HoCuIn (P-62m); r2SCAN; unscreened plasma energy of free electrons 3.81 eV; least unscreened plasma energy over polarisations 2.51 eV; lowest plasmon 13.42 eV; plasmonic quality −ε1/ε2 at 633 nm 0.04; sunlight absorbed by an opaque piece 43 %; daylight through a 10 nm film 25 %
RbNaPbCl6 (P312); r²SCAN+rVV10; volume 32.0 Å³ per atom
NaTl(SeO4)2 (C2/m); r2SCAN; volume 14.7 Å³ per atom
CdGa2SiO6 (C2/c); HSE06; calculated least direct gap 4.05 eV; calculated band gap with spin-orbit coupling 4.01 eV
V2Pd6Au (C2/m); r2SCAN; plasma frequency 2.17 eV; rms Fermi velocity 2.01 ×10⁵ m/s; resistivity times mean free path 24.0 ×10⁻¹⁶ Ω m²; lowest plasma frequency 1.73 eV; highest plasma frequency 2.67 eV; resistivity times mean free path along best axis 16.5 ×10⁻¹⁶ Ω m²
Sr3Co2Ga3 (C2/m); r2SCAN; calculated band gap 0.00 eV
Rb3Pb2I2Br5 (I4/mmm); r²SCAN+rVV10; volume 42.2 Å³ per atom
In4SnBr6 (P4/mnc); r²SCAN+rVV10; field gradient Vzz (In) -1.30 ×10²¹ V/m²; field gradient's asymmetry (In) 0.99; quadrupole coupling size (In) 24.3 MHz; highest NQR line (In) 3.71 MHz; field gradient Vzz (Sn) -4.04 ×10²¹ V/m²; field gradient's asymmetry (Sn) 0.00
Ta2O3(SO3)2 (P2_1/c); r2SCAN; elastic constant (C46) 1.2 GPa
C12H20Cl2N2OPt (P-1); r²SCAN+rVV10; electrons per atom (filled shells, N 2p) 3.8; band centre from the valence band top (filled shells, N 2p) -6.72 eV; electrons per atom (filled shells, H 1s) 0.7; band centre from the valence band top (filled shells, H 1s) -5.78 eV; electrons per atom (filled shells, Pt 5d) 8.6; band centre from the valence band top (filled shells, Pt 5d) -1.37 eV
Ni6Cu5Al (Immm); r2SCAN; states at the Fermi level 0.62 per eV per atom
Ca3Rh2Zn9 (Immm); r2SCAN; bulk modulus 70 GPa
Ca3Rh2Ga3 (Pnma); r2SCAN; states at the Fermi level 0.49 per eV per atom
C30H22Cl6N6Pd (P-1); r²SCAN+rVV10; distance to the next valence band 0.15 eV
C10H10N8Ni (P-1); r²SCAN+rVV10; gap slope with pressure -34.5 meV/GPa; calculated gap slope with log volume 0.40 eV; calculated least direct gap slope with log volume 0.35 eV; log moment slope with log volume -0.01; hydrostatic bulk modulus 11.6 GPa
La2ZnZrO6 (R-3); r2SCAN; electron effective mass 2.90 electron masses